Computed values

Al3 Au2 Hf2 Ir1 Zr1 [No. 38]
functional: MACE-MPA-0 (machine-learned potential)
bulk modulus B_0: 147 GPa

As1 B8 P6 Sb1 [No. 38]
functional: PET-OMat-S (machine-learned potential)
bulk modulus B_0: 138 GPa

Bi1 Sb1 Se6 Sn2 [No. 146]
functional: PET-OMAD-S+D3(BJ) (machine-learned potential)
bulk modulus B_0: 38 GPa

Mo3 Pt1 Se4 Te4 [No. 160]
functional: PET-MAD-S 1.6 (machine-learned potential)
bulk modulus B_0: 63 GPa